gas-phase dissociative ionization e⁻ + SiCpH3 → SiH3 + Cp⁺ + 2 e⁻ / ωB97M-V//ωB97X-D3(BJ) (remark: not checked against measurements) / thermochemical threshold at 0 K 11.32 eV